Computed values

crystal, space group, functional, cell volume per atom [A^3/atom]
Si3CO8, C2, TM, 11.1